Simulation summary

W substituting for Ru at the Σ3 (112)[1-10] symmetric tilt grain boundary in RuAl with the CsCl structure (substituting on the most open Ru site, one solute atom per 0.87 nm²) was studied in DFT-r2SCAN (remark: not checked against measurements; the host has moments that may be an artifact), where its impurity segregation energy with respect to a substitutional lattice site in bulk RuAl (negative if bound) equals 0.14 eV.
Within DFT-r2SCAN, silicon on Ru sites in the RuAl(110) / Ti-terminated TiN(111) coincidence interface (substituting on the most compressed Ru site, one solute atom per 1.64 nm², matched at 13:21 surface cells, rotated by 11.3°, TiN strained by 1.7% and -1.2%) (remark: not checked against measurements; an idealized interface, with no sites tried inside the TiN) is found to have an impurity segregation energy with respect to a substitutional lattice site in bulk RuAl (negative if bound) of 0.02 eV.